Calculated properties

formula & system & theory & remark & result \\
\hline
a free-standing (110) film of 8 cation layers cut from monoclinic (P21/c) Hf0.5Zr0.5O2 & Hf and Zr in alternate planes, with 4 H2O taken up on each face per 38 Å² cell & r2SCAN+rVV10 & not checked against measurements; some molecules are loosely bound and turn easily; sensitive to the arrangement of H & mean bond length of OH bound to 3 cations (at the face with the higher vacuum level) 2.26 Å; mean Bader charge of OH bound to 3 cations (at the face with the higher vacuum level) -0.70 e; mean Bader charge of H2O bound to no cations (at the face with the higher vacuum level) 0.00 e; mean bond length of H2O bound to 1 cation (at the face with the higher vacuum level) 2.23 Å; mean Bader charge of H2O bound to 1 cation (at the face with the higher vacuum level) -0.01 e \\
m-HfO2 (110) slab in vacuum (P21/c, 8 cation layers) & after adsorption of 3 HCl per 38 Å² on each of the two surfaces & r2SCAN+rVV10 & not checked against measurements; some molecules are loosely bound and turn easily; sensitive to the arrangement of H & mean bond length of OH bound to 3 cations (at the face with the higher vacuum level) 2.25 Å; mean Bader charge of OH bound to 3 cations (at the face with the higher vacuum level) -0.67 e; mean bond length of H2O bound to 1 cation (at the face with the higher vacuum level) 2.14 Å; mean Bader charge of H2O bound to 1 cation (at the face with the higher vacuum level) -0.01 e \\
freestanding 6-cation-layer (-201) slab cleaved from bulk C2/m β-Ga2O3 & 1 NH3 adsorbed per side per 45 Å², (2×1) surface unit cell, indices of the 12.2 × 3.0 × 5.8 Å bulk cell & r2SCAN+rVV10 & not checked against measurements; sensitive to the arrangement of H & mean bond length of OH bound to 3 cations (at the face with the higher vacuum level) 2.07 Å; mean Bader charge of OH bound to 3 cations (at the face with the higher vacuum level) -0.66 e \\
free-standing fluorite-type CeO2 (Fm-3m) nanosheet with (111) faces and 5 cation layers & after adsorption of 3 H2O per 51 Å² on each of the two surfaces & r2SCAN+rVV10 & not checked against measurements; sensitive to the arrangement of H & mean bond length of OH bound to 3 cations (at the face with the higher vacuum level) 2.52 Å; mean Bader charge of OH bound to 3 cations (at the face with the higher vacuum level) -0.68 e; mean bond length of H2O bound to 1 cation (at the face with the higher vacuum level) 2.59 Å; mean Bader charge of H2O bound to 1 cation (at the face with the higher vacuum level) 0.00 e \\
m-ZrO2 (-101) slab in vacuum (P21/c, 8 cation layers) & after adsorption of 3 HCl per 35 Å² on each of the two surfaces & r2SCAN+rVV10 & not checked against measurements & mean bond length of OH bound to 3 cations (at the surface) 2.30 Å; mean Bader charge of OH bound to 3 cations (at the surface) -0.71 e; mean bond length of H2O bound to 1 cation (at the surface) 2.22 Å; mean Bader charge of H2O bound to 1 cation (at the surface) -0.01 e \\
a free-standing (11-20) film of 6 cation layers cut from α (corundum, R-3c) Al2O3 & indexed on a 4.8 × 4.8 × 13.0 Å cell, with 5 H2O taken up on each face per 36 Å² cell & r2SCAN+rVV10 & not checked against measurements & mean bond length of OH bound to 3 cations (at the surface) 1.95 Å; mean Bader charge of OH bound to 3 cations (at the surface) -0.88 e; mean Bader charge of H2O bound to no cations (at the surface) 0.00 e \\